Computed values

crystal  space group  functional  shortest distance from Ir to its first shell of neighbours [Å]  longest distance from Ir to its first shell of neighbours [Å]
CoSb2-type IrN2  -  HSE06 hybrid DFT  2.028  2.105
cesium rubidium iridium sulfide (CsRb2Ir3S6)  Cm  HSE06 hybrid DFT  2.388  2.422
iridium rhodium silicide (Ir5RhSi4)  C2/m  r2SCAN meta-GGA  2.382  2.921